Computed values

1. amorphous Ga-Zn oxide (Ga:Zn = 1:2), Zn atom (neighbours O at 1.95, 1.97 and 2.02 Å; nearest metal Zn at 2.59 Å; 1.95 Å from the defect) with the most spin in its sphere at an O vacancy holding one H (charge 0; as H on metal; the missing O was bonded to 1 Ga and 3 Zn; nearest metals Zn at 1.7 Å, Zn at 2.0 Å, Zn at 2.1 Å, Ga at 2.2 Å and Zn at 3.3 Å): DFT-r2SCAN (remark: a learned potential made the glass; this form is never the stable one in HSE06) s-projected atomic spin population (PAW sphere) 0.067 electrons, spin-up minus spin-down p occupancy of the atom's PAW sphere 0.056 electrons, d contribution to the atomic spin moment inside the PAW sphere 0.001 electrons
2. amorphous Ga-Zn oxide (Ga:Zn = 1:5), O atom (neighbours Zn at 1.93 Å (which has 4 O), Zn at 1.96 Å (3 O), Zn at 2.03 Å (4 O), Zn at 2.05 Å (4 O); 3.23 Å from the defect) at an O vacancy holding one H (charge 0; as H on metal; the missing O was bonded to 4 Zn; nearest metals Zn at 1.9 Å, Zn at 1.9 Å, Zn at 2.2 Å, Zn at 2.7 Å and Zn at 2.9 Å): DFT-r2SCAN (remark: a learned potential made the glass; it may ionize in a larger cell; this form is never the stable one in HSE06) s-projected atomic spin population (PAW sphere) 0.005 electrons, spin-up minus spin-down p occupancy of the atom's PAW sphere 0.037 electrons
3. amorphous In-Ga-Zn oxide (In:Ga:Zn = 4:2:3), H atom (neighbours Ga at 1.69 Å (which has 4 O), In at 1.91 Å (3 O); nearest O at 2.60 and 2.64 Å) at an O vacancy holding one H (charge 0; as H on metal; the missing O was bonded to 2 In and 1 Zn; nearest metals Zn at 1.9 Å, In at 1.9 Å, In at 2.9 Å, In at 2.9 Å and Ga at 3.2 Å): DFT-r2SCAN (remark: a learned potential made the glass; this form is never the stable one in HSE06) s-projected atomic spin population (PAW sphere) 0.039 electrons
4. non-crystalline InGaZnO₄, In atom (neighbours O at 2.13, 2.14 and 2.32 Å; nearest metal Zn at 2.88 Å; 2.36 Å from the defect) with the most spin in its sphere at an O vacancy holding one H (charge 0; as H on metal; the missing O was bonded to 3 In and 1 Zn; nearest metals Zn at 1.8 Å, In at 2.2 Å, In at 2.4 Å, In at 2.4 Å and Ga at 3.7 Å): HSE06 on r2SCAN geometries (remark: a learned potential made the glass; it may ionize in a larger cell; this form is never the stable one in HSE06) s-projected atomic spin population (PAW sphere) 0.232 electrons, spin-up minus spin-down p occupancy of the atom's PAW sphere 0.054 electrons, d contribution to the atomic spin moment inside the PAW sphere 0.001 electrons
5. amorphous indium gallium zinc oxide with an atomic ratio of In:Ga:Zn = 1:3:6, Zn atom (neighbours O at 1.90 and 1.91 Å; H at 1.63 Å; nearest metal Ga at 2.69 Å; 1.55 Å from the defect) at an O vacancy holding one H (charge 0; as H on metal; the missing O was bonded to 1 Ga and 3 Zn; nearest metals Zn at 1.6 Å, Ga at 1.8 Å, Zn at 2.2 Å, Zn at 2.7 Å and Zn at 3.5 Å): HSE06 on r2SCAN geometries (remark: a learned potential made the glass; this form is never the stable one in HSE06) s-projected atomic spin population (PAW sphere) 0.025 electrons, spin-up minus spin-down p occupancy of the atom's PAW sphere 0.059 electrons, d contribution to the atomic spin moment inside the PAW sphere 0.016 electrons
6. amorphous Ga2O3, O atom (neighbours Ga at 1.85 Å (which has 4 O), Ga at 1.88 Å (3 O), Ga at 1.90 Å (5 O); 5.4 Å from the defect) at an O vacancy holding one H (charge 0; as H on metal; the missing O was bonded to 3 Ga; nearest metals Ga at 2.0 Å, Ga at 2.1 Å, Ga at 2.1 Å, Ga at 3.0 Å and Ga at 3.2 Å): HSE06 on r2SCAN geometries (remark: a learned potential made the glass; this form is never the stable one in HSE06) s-projected atomic spin population (PAW sphere) 0.005 electrons, spin-up minus spin-down p occupancy of the atom's PAW sphere 0.048 electrons
7. amorphous indium gallium zinc oxide with an atomic ratio of In:Ga:Zn = 1:1:4, O atom (neighbours Zn at 1.95 Å (which has 4 O), Zn at 1.95 Å (4 O), Zn at 1.98 Å (3 O), Zn at 2.03 Å (4 O); 2.63 Å from the defect) at an O vacancy (charge +1; the missing O was bonded to 4 Zn; nearest metals Zn at 1.8 Å, Zn at 2.1 Å, Zn at 3.1 Å, Zn at 3.2 Å and In at 3.4 Å): HSE06 on r2SCAN geometries (remark: a learned potential made the glass; it may ionize in a larger cell; this form is never the stable one in HSE06) s-projected atomic spin population (PAW sphere) 0.009 electrons, spin-up minus spin-down p occupancy of the atom's PAW sphere 0.050 electrons
8. non-crystalline Ga-Zn oxide of metal composition Ga:Zn = 2:1, Ga atom (neighbours O at 1.83, 1.84, 1.91, 1.92 and 2.32 Å; nearest metal Zn at 3.08 Å; 4.8 Å from the defect) at an O vacancy holding one H (charge 0; as H on metal; the missing O was bonded to 2 Ga and 2 Zn; nearest metals Zn at 1.9 Å, Ga at 2.0 Å, Zn at 2.4 Å, Ga at 2.4 Å and Zn at 3.4 Å): LAK on r2SCAN geometries (remark: a learned potential made the glass; it may ionize in a larger cell; this form is never the stable one in HSE06) s-projected atomic spin population (PAW sphere) 0.006 electrons, spin-up minus spin-down p occupancy of the atom's PAW sphere 0.005 electrons, d contribution to the atomic spin moment inside the PAW sphere 0.001 electrons
9. non-crystalline Ga-Zn oxide of metal composition Ga:Zn = 1:1, Ga atom (neighbours O at 1.86, 1.91 and 1.96 Å; H at 2.02 Å; nearest metal Zn at 2.75 Å; 1.68 Å from the defect) with the most spin in its sphere at an O vacancy holding one H (charge 0; as H on metal; the missing O was bonded to 2 Ga and 2 Zn; nearest metals Ga at 1.7 Å, Ga at 1.9 Å, Zn at 2.2 Å, Zn at 2.4 Å and Zn at 3.5 Å): LAK on r2SCAN geometries (remark: a learned potential made the glass; this form is never the stable one in HSE06) s-projected atomic spin population (PAW sphere) 0.112 electrons, spin-up minus spin-down p occupancy of the atom's PAW sphere 0.096 electrons, d contribution to the atomic spin moment inside the PAW sphere 0.011 electrons
10. non-crystalline In-Ga oxide of metal composition In:Ga = 1:1, In atom (neighbours O at 2.01, 2.06, 2.09, 2.27 and 2.54 Å; nearest metal Ga at 3.30 Å; 3.92 Å from the defect) at an O vacancy with one H 3.2 Å away (charge 0; as H on metal; the missing O was bonded to 1 In and 2 Ga; the metals nearest to the vacant site are In at 1.6 Å, Ga at 2.0 Å, Ga at 2.7 Å, Ga at 3.5 Å and In at 3.7 Å): LAK on r2SCAN geometries (remark: a learned potential made the glass; this form is never the stable one in HSE06) s-projected atomic spin population (PAW sphere) 0.002 electrons, spin-up minus spin-down p occupancy of the atom's PAW sphere 0.001 electrons, d contribution to the atomic spin moment inside the PAW sphere 0.001 electrons
11. amorphous indium gallium zinc oxide with an atomic ratio of In:Ga:Zn = 5:1:3, O atom (neighbours Ga at 1.82 Å (which has 3 O), Ga at 1.83 Å (4 O), Zn at 2.08 Å (5 O); 3.19 Å from the defect) at an O vacancy holding one H (charge 0; as H on metal; the missing O was bonded to 1 Ga and 2 Zn; nearest metals Zn at 1.6 Å, Zn at 2.0 Å, Ga at 2.3 Å, In at 3.1 Å and Ga at 3.4 Å): LAK on r2SCAN geometries (remark: a learned potential made the glass; it may ionize in a larger cell; this form is never the stable one in HSE06) s-projected atomic spin population (PAW sphere) 0.006 electrons, spin-up minus spin-down p occupancy of the atom's PAW sphere 0.043 electrons
12. amorphous In-Zn oxide (In:Zn = 1:2), In atom (neighbours O at 2.07, 2.15, 2.17, 2.17 and 2.24 Å; nearest metal Zn at 2.85 Å; 4.38 Å from the defect) at an O vacancy with one H 2.0 Å away (charge 0; as H on metal; the missing O was bonded to 2 In and 2 Zn; the metals nearest to the vacant site are Zn at 1.9 Å, In at 2.0 Å, In at 2.2 Å, Zn at 3.0 Å and Zn at 3.3 Å): LAK on r2SCAN geometries (remark: a learned potential made the glass; it may ionize in a larger cell; this form is never the stable one in HSE06) s-projected atomic spin population (PAW sphere) 0.001 electrons, spin-up minus spin-down p occupancy of the atom's PAW sphere 0.000 electrons, d contribution to the atomic spin moment inside the PAW sphere 0.000 electrons